First-principles data

Formula, Case, Theory, Remark, Result
α-cristobalite SiO2(101) surface with a single-silanol density of 4.9 nm⁻², "reaction O-WF5* + H2O + H2O → O-WF4(OH)* + HF + H2O (co-reactant's ligand exchange; following O-H* + WF6 → O-WF5* + HF; the grafted W is bonded to one O of the surface), 1.63 nm² cell", r2SCAN+rVV10, this method missed its lab check on barriers, "activation barrier (from the adsorbed state) 0.82 eV; transition-state energy (relative to the separated reactants) -0.59 eV; reverse barrier (from the adsorbed products) 0.78 eV; overall barrier (largest rise from any state to a later one, desorption included) 1.48 eV"
"hydrogen-covered Si0.5Ge0.5 (001) surface with 2×1 periodicity, apart from the reaction site, with in-plane lattice constrained to silicon (ε = −2.0%)", "reaction SiHCl3(g) → SiHCl2* + Cl* (dissociative adsorption) at the two atoms of one dimer (bare Ge and bare Ge), 2.36 nm² cell", rev-vdW-DF2//r2SCAN+rVV10, r2SCAN+rVV10 missed its lab check on barriers; one random arrangement of the alloy, activation barrier (from the adsorbed state) 0.53 eV; transition-state energy (relative to the separated reactants) 0.11 eV; reverse barrier 1.45 eV; overall barrier (largest rise from any state to a later one) 0.53 eV
otherwise H-covered Si(110), "reaction Si2H6(g) → Si2H5* + H* (dissociative adsorption) at two top atoms that surface each other across a trough (bare Si and bare Si), 1.25 nm² cell", r2SCAN+rVV10, this method missed its lab check on barriers; a barrierless path may exist, activation barrier (from the adsorbed state) 0.15 eV; transition-state energy (relative to the separated reactants) -0.11 eV; reverse barrier 2.35 eV; overall barrier (largest rise from any state to a later one) 0.15 eV
"amorphous Si3N4, surface groups: 4.3 NH2/nm² + 4.3 NH/nm²", "reaction N-H* + Ru(dmbd)(CO)3 → N-Ru(CO)3(dmbd·H)* (Ru(dmbd)(CO)3 = tricarbonyl(2,3-dimethylbutadiene)ruthenium), 1.16 nm² cell", r2SCAN+rVV10, this method missed its lab check on barriers; a lower path may exist; its edge-sharing tetrahedra may be unusually reactive; one patch of a glass that a learned potential made; the slab has a lower form, activation barrier (from the adsorbed state) 1.93 eV; transition-state energy (relative to the separated reactants) 1.14 eV
otherwise Cl-covered Ge(001)-2×1, "reaction AsH3(g) → AsH2* + H* (dissociative adsorption) at the two atoms of one dimer (bare Ge and bare Ge), 2.56 nm² cell", HSE06-D3(BJ)//r2SCAN+rVV10 with a ωB97M-V cluster correction, r2SCAN+rVV10 missed its lab check on barriers, activation barrier (from the adsorbed state) 1.20 eV; transition-state energy (relative to the separated reactants) -0.15 eV; reverse barrier 1.89 eV
bare TiN(100), "reaction MoCp2H2 → MoH2(C5H5)* + C5H5* (MoCp2H2 = bis(cyclopentadienyl)dihydridomolybdenum), 1.16 nm² cell", rev-vdW-DF2//r2SCAN+rVV10, r2SCAN+rVV10 missed its lab check on barriers; a higher saddle may lie on the way; crowded by its periodic images; the adsorbed molecule has a nearly broken bond, activation barrier (from the adsorbed state) 0.12 eV